Computed values

1. 10H-ZnS [P63mc], +1.5% biaxial strain in the (11-20) plane, other dimensions held: HSE06 hybrid DFT calculated smallest direct gap 3.204 eV; vs measured: unstrained ZnS (sphalerite, F-43m): band gap = 3.6 eV (at Γ)
2. AlF$_{6}$Sr [Fm$\bar{3}$m, cubic], +1.2% biaxial strain in the (001) plane: r2SCAN meta-GGA lowest optical phonon at the zone centre (negative if imaginary) 40.66 cm⁻¹